r2SCAN+rVV10 predicts that benzene adsorbed on Ru(0001), with a full layer of H in fcc hollows (coverage 0.99 per nm², intact) has a total Bader charge summed over the adsorbate atoms, net of nuclear charge of 0.03 e and a change in surface work function due to the adsorbate of -0.22 eV.
rev-vdW-DF2 predicts that MoBr adsorbed on Mo(111) has a q_Bader(ads) of -0.43 e, a change in work function due to adsorption of one adsorbate per 1.2 nm² of 0.20 eV and a highest harmonic wavenumber of the adsorbate of 230 cm⁻¹.
rev-vdW-DF2 predicts that the Mo(CO)3 adsorbate on the Si termination of hexagonal MoSi2(10-11) has a q_Bader(ads) of 0.00 e, a change in work function due to adsorption of one adsorbate per 1.07 nm² of 0.46 eV and a highest harmonic wavenumber of the adsorbate of 1994 cm⁻¹.
rev-vdW-DF2 predicts that Al(CH2CHCH2) adsorbed on the Al/Ni termination of NiAl(110) has a q_Bader(ads) of 0.81 e, a change in work function due to adsorption of one adsorbate per 0.94 nm² of -0.53 eV and a highest harmonic wavenumber of the adsorbate of 3132 cm⁻¹.